Crystal  Symmetry  Functional  Remark  Harmonic mean of the directional hole effective masses [m_e]
Si₅Sn  No. 119  vdW-DF3-opt2  doubtful: the gap is so narrow that the bands may be inverted  0.183